First-principles data

* Pd3W(100) surface (space group Pmmn), 4.5 Å film: r²SCAN mean distance to the nearest neighbour 2.551 Å, distance between the film's outermost nuclei 2.655 Å, shortest distance between two atoms 2.520 Å